{"compound": "Cd2Mg2S3Te", "space_group": "#160", "method": "r2SCAN", "bulk modulus K [GPa]": 53}
{"compound": "Cr2CuIr3", "space_group": "#123", "method": "SevenNet-0 (machine-learned potential)", "bulk modulus K [GPa]": 233}
{"compound": "Au5Sn", "space_group": "#10", "method": "HSE06", "remark": "doubtful", "bulk modulus K [GPa]": 121}
{"compound": "HfTa2Fe3", "space_group": "P4/mmm", "system": "on the lattice of NbTa2Fe3", "method": "PET-OMat-S (machine-learned potential)", "bulk modulus K [GPa]": 204}